Simulation summary

At the HSE06 level, IrCoNiAl<sub>3</sub> (Amm2, orthorhombic) shows a density of states within about 0.2 eV of the Fermi energy of 0.180 states/eV per atom, a near-E<sub>F</sub> spin polarization of 28.89 % and a maximum site-projected spin moment of 1.447 μ_B.
According to PBEsol, the (100) surface plane of InGa<sub>4</sub>Sb<sub>5</sub> (Imm2, orthorhombic) (6.6 Å thin film) (remark: doubtful: the gap is so narrow that the bands may be crossed or inverted) has a theoretical band gap of 0.05 eV.
According to rMS-RPBEl, La incorporated on the Ba sublattice in Ba<sub>2</sub>AuGa<sub>3</sub>Al<sub>4</sub> (P-4m2, tetragonal) (site fraction 1/8) has a density of states within about 0.4 eV of the Fermi energy of 0.333 states/eV per atom.
According to LDA, the (100) surface plane of Ag<sub>3</sub>AsS<sub>4</sub> (silver thioarsenate) (Pmn2<sub>1</sub>, orthorhombic) (3.9 Å thin film) has an electron affinity (EA) of 4.26 eV.
In the lab, HfB (phase not stated) shows a density of 12.8 g/cm³. At the r²SCAN level, HfB (hafnium monoboride) (Cmcm, orthorhombic) shows an a-axis length of 3.507 Å, a unit-cell edge length b of 9.136 Å, a unit cell dimension c of 3.222 Å, a ρ<sub>calc</sub> of 12.18 g/cm^3, a mean NN distance of 2.209 Å and a smallest interatomic separation of 1.910 Å.
At the MS2 level, a neutral Ca vacancy (next to 2 Ca and 6 Mg) in Ca<sub>4</sub>Mg<sub>3</sub> (R-3, rhombohedral) (periodic cell with 28 atoms) shows a density of states within about 0.4 eV of the Fermi energy of 0.858 states/eV per atom.
At the HISS level, the (100) surface of Ga2Al3O8 (C2/m) (13.5 Å film) shows a work function Φ of 8.29 eV.
At the r²SCAN level, the (100) surface plane of GaAl<sub>4</sub>As<sub>2</sub>Sb<sub>3</sub> (I-4m2, tetragonal) (8.4 Å thin film) shows an electron affinity (EA) of 4.05 eV.
According to PET-OMat-S (machine-learned potential), Si incorporated on the P sublattice in BaAs<sub>2</sub>P (C2/m, monoclinic) (site fraction 1/8) has a substitution energy of 0.40 eV.
At the rev-vdW-DF2 level, Hf incorporated on the Ta sublattice (next to 4 Nb and 4 Ta) in Ta<sub>3</sub>Nb<sub>2</sub> (I4/mmm, tetragonal) (site fraction 1/15) shows a density of states within about 0.4 eV of the Fermi energy of 1.402 states/eV per atom.
According to PBEsol, Bi incorporated on the Al sublattice in B2 IrAl (site fraction 1/16) has a density of states within about 0.4 eV of the Fermi energy of 0.518 states/eV per atom.
According to mTASK, the (010) surface plane of ZrSb (Cmcm, orthorhombic) (10.4 Å thin film) has a density of states within about 0.2 eV of the Fermi energy of 0.545 states/eV per atom.